Simulation summary

SCAN0 predicts that NaCaLaBr₆ (sodium calcium lanthanum bromide) (P3) has a computed Eg of 6.07 eV.

HSE06 predicts that AlB2-type BaGa₂ (P6/mmm) has an enthalpy of formation of -0.52 eV per atom.

PBEsol gives SnBiF₅ (tin bismuth fluoride) (C2/c) a Debye temperature from elastic constants of 171.0 K.

PET-OMAD-S+D3(BJ) (machine-learned potential) predicts that InS (indium sulfide) (R3̄m) (-3% biaxial strain parallel to (0001), zero out-of-plane strain) has a lowest zone-center optical phonon frequency (negative if imaginary) of 64.55 cm-1.

r2SCAN+rVV10 predicts that intermetallic Nb₂Ti₃Mn (R3̄m) has a computed Eg of 0.00 eV.

r²SCAN predicts that Ti₂N₂Se (P3̄m1) (fixed Zr₂N₂Se cell) has a computed Eg of 0.00 eV.

PBEsol+D3(BJ) predicts that SiS (Cmc2₁) (biaxial ε∥ = +3%, (010) plane) (remark: doubtful: the cell's symmetry or starting geometry may have kept it from a lower structure) has a mean atomic volume of 21.0 Å³/atom.

PBEsol predicts that half-Heusler TiCoAs (F-43m) (at 12 GPa) has a mean atomic volume of 13.4 Å³/atom.

PBEsol predicts that CdSb2PbO6 (R3) has a static dielectric constant ε0 of 14.4.

WC predicts that IrGe₂ (iridium germanide) (P6/mmm) (remark: doubtful: it includes the strain energy of another functional's geometry) has an energy per atom referenced to the Fm3̄m structure of 755.0 meV per atom.

PBEsol gives intermetallic Sr₂PtZn (Amm2) an enthalpy of formation of -0.54 eV per atom.

PET-OMat-S+D3(BJ) (machine-learned potential) gives CaAg2SiTe4 (I-42m) (remark: doubtful: it relaxed to a cell whose proportions differ from the given one's by over 8%) a mean atomic volume of 31.6 Å³/atom.